Task: estimate the BEEF-vdW result for Sc15TaAg8Zn8 in I4mm.
Answer: DOS within ~0.4 eV of EF 0.953 states/eV per atom